First-principles data

We ran r²SCAN on Sc3Mn3SiP2 (P-62m) and found that its energy of formation is -0.99 eV/atom.
When ScCr4N5 (I4/m) is calculated with r2SCAN+rVV10, the energy of formation is -1.19 eV/atom.
We ran r²SCAN on Na2CeO3 (C2/m) and found that its energy of formation is -2.67 eV/atom.
We ran r2SCAN+rVV10 on KNb2O3N (Pm) (treated as non-magnetic) and found that its energy of formation is -2.15 eV/atom.